DFT results

According to DFT (PBEsol), rhombohedral LaGaO$_{3}$ (space group R$\bar{3}$c, rhombohedral) has an E$_{f}$ of -2.81 eV/atom. At the SOGGA level, Cu2CdSiSe3Te (space group Cm) shows an E$_{f}$ of -0.27 eV/atom. At the PET-OMat-S (machine-learned potential) level, Co3NiIn12 (space group Amm2) shows an E$_{f}$ of -0.03 eV/atom. According to MACE-MPA-0 (machine-learned potential), intermetallic SrNi$_{2}$In$_{2}$ (space group C2/m, monoclinic) has an E$_{f}$ of -0.26 eV/atom. At the HSE06 hybrid DFT level, potassium iron selenide (KFe$_{2}$Se$_{3}$) (space group Cmcm, orthorhombic) (remark: doubtful: it includes the strain energy of another functional's geometry) shows an E$_{f}$ of -0.39 eV/atom. According to r2SCAN meta-GGA, Li$_{2}$SrPH (space group Cmcm, orthorhombic) has an E$_{f}$ of -0.87 eV/atom. At the AM05 level, platinum aluminum indium silicide (Pt$_{6}$Al$_{5}$In$_{3}$Si) (space group R3, rhombohedral) shows an E$_{f}$ of -0.65 eV/atom. At the SevenNet-l3i5 (machine-learned potential) level, YScPd2 (space group Fm-3m) shows an E$_{f}$ of -0.87 eV/atom. According to DFT (PBEsol), ordered AlP$_{0.8}$Sb$_{0.2}$ (space group I$\bar{4}$, tetragonal) has an E$_{f}$ of -0.46 eV/atom. At the PET-OMAD-S (machine-learned potential) level, Be2Hg8Se6TeS3 (space group C2) shows an E$_{f}$ of -0.26 eV/atom. At the AM05 level, zirconium ruthenium silicide (ZrRu$_{2}$Si$_{2}$) (space group I4/mmm, tetragonal) (remark: doubtful: it includes the strain energy of another functional's geometry) shows an E$_{f}$ of -0.82 eV/atom. According to r2SCAN meta-GGA, intermetallic Ba$_{2}$PtGa (space group R3m, rhombohedral) has an E$_{f}$ of -0.71 eV/atom. At the DFT-LDA level, cesium aluminum telluride (CsAlTe$_{2}$) (space group C2/c, monoclinic) (remark: doubtful: it includes the strain energy of another functional's geometry) shows an E$_{f}$ of -0.79 eV/atom. At the SCAN level, TaTe4 (space group P4/mcc) shows an E$_{f}$ of -0.24 eV/atom. At the AM05 level, Ba$_{2}$NiB$_{2}$O$_{6}$ (space group C2/m, monoclinic) (remark: doubtful: it includes the strain energy of another functional's geometry) shows an E$_{f}$ of -2.36 eV/atom. According to DFT-LDA, ZrNiSi (space group Imm2) (remark: doubtful: it includes the strain energy of another functional's geometry) has an E$_{f}$ of -0.90 eV/atom. According to MACE-MPA-0 (machine-learned potential), TiNb (space group Pm-3m) has an E$_{f}$ of 0.08 eV/atom. At the LAK level, Si$_{2}$AsNO (space group P2$_{1}$, monoclinic) shows an E$_{f}$ of -1.11 eV/atom. According to rMS-RPBEl, intermetallic Pt$_{7}$Sn$_{3}$ (space group C2/m, monoclinic) (remark: doubtful: it includes the strain energy of another functional's geometry) has an E$_{f}$ of -0.37 eV/atom. According to DFT (PBEsol), titanium manganese antimonide (TiMn$_{2}$Sb) (space group Fm$\bar{3}$m, cubic) has an E$_{f}$ of -0.27 eV/atom. At the r2SCAN meta-GGA level, keatite (SiO$_{2}$) shows an E$_{f}$ of -3.01 eV/atom. In the lab, SiO2 (phase not stated) shows a formation enthalpy of -910.9 kJ/mol (298 K). According to DFT-LDA, tungsten aluminum germanide (W$_{2}$AlGe$_{3}$) (space group Amm2, orthorhombic) (remark: doubtful: it includes the strain energy of another functional's geometry) has an E$_{f}$ of -0.08 eV/atom. At the r2SCAN+rVV10 level, ZrNiBi (space group F-43m) shows an E$_{f}$ of -0.39 eV/atom. According to WC, barium tungsten oxide (Ba$_{3}$W$_{2}$O$_{9}$) (space group R$\bar{3}$c, rhombohedral) (remark: doubtful: it includes the strain energy of another functional's geometry) has an E$_{f}$ of -2.95 eV/atom. According to SCAN+rVV10, iron niobium oxide (FeNb$_{2}$O$_{6}$) (space group C2/m, monoclinic) (remark: doubtful: it includes the strain energy of another functional's geometry) has an E$_{f}$ of -2.64 eV/atom. According to SCAN+rVV10, indium selenide (In$_{3}$Se$_{4}$) (space group C2/m, monoclinic) (remark: doubtful: it includes the strain energy of another functional's geometry) has an E$_{f}$ of -0.54 eV/atom. At the r2SCAN meta-GGA level, Mg$_{2}$Cd$_{3}$S$_{3}$Se$_{2}$ (space group Imm2, orthorhombic) shows an E$_{f}$ of -1.12 eV/atom. At the r2SCAN+D3(BJ) level, hafnium titanium sulfide (HfTi$_{2}$S$_{6}$) (space group C2/m, monoclinic) shows an E$_{f}$ of -1.67 eV/atom. At the DFT-LDA level, Tl$_{2}$SeBr$_{6}$ (space group I4/m, tetragonal) (remark: doubtful: it includes the strain energy of another functional's geometry) shows an E$_{f}$ of -0.78 eV/atom. At the DFT (PBEsol) level, CsRbNa4AsP (space group C2) shows an E$_{f}$ of -0.32 eV/atom. At the r2SCAN meta-GGA level, calcium gallium germanide (Ca$_{3}$Ga$_{2}$Ge$_{2}$) (space group Immm, orthorhombic) shows an E$_{f}$ of -0.71 eV/atom. At the MS1 level, InSiS3 (space group P-31m) (remark: doubtful: it includes the strain energy of another functional's geometry) shows an E$_{f}$ of -0.60 eV/atom.